Calculated properties

sulvanite copper niobium selenide, at T = 300 K by r2SCAN => median mean free path Λ of thermal energy carriers 91 nm, median v_g (heat carriers) 1.9 km s⁻¹, median heat-carrier lifetime 38 ps
PdMg6O8 (space group Fm-3m, No. 225), at T = 300 K by r2SCAN => median mean free path Λ of thermal energy carriers 57 nm, median v_g (heat carriers) 4.8 km s⁻¹, median heat-carrier lifetime 11 ps
VP2O7 (space group Fdd2, No. 43), at T = 600 K by r2SCAN+U => median mean free path Λ of thermal energy carriers 1.7 nm, median v_g (heat carriers) 2.6 km s⁻¹, median heat-carrier lifetime 0.75 ps
Ga2BaB2O7 (space group Cmcm, No. 63), at T = 300 K by r2SCAN => median mean free path Λ of thermal energy carriers 26 nm, median v_g (heat carriers) 2.7 km s⁻¹, median heat-carrier lifetime 9.0 ps